- SrCaHgP$_2$ (space group Cmc2$_1$): r2SCAN+rVV10 heat of formation -1.03 eV per atom
- copper cobalt aluminum oxide (CuCoAlO4) (space group P4122, #91): r2SCAN+U heat of formation -1.88 eV per atom
- sodium hexafluoroindate (Na$_3$InF$_6$) (space group R-3): r2SCAN heat of formation -2.94 eV per atom
- CrRu$_3$Al$_2$ (space group Cmmm): r2SCAN heat of formation -0.50 eV per atom
- YP3O9 (space group C2221): r2SCAN heat of formation -2.72 eV per atom
- La$_2$Ni$_4$SnSb$_3$ (space group P-4m2): r2SCAN heat of formation -0.73 eV per atom
- Bi$_5$Os$_2$O$_{12}$ (space group C2/m): r2SCAN heat of formation -1.20 eV per atom
- Mn$_7$Pd$_9$ (space group I4/mmm): r2SCAN heat of formation -0.52 eV per atom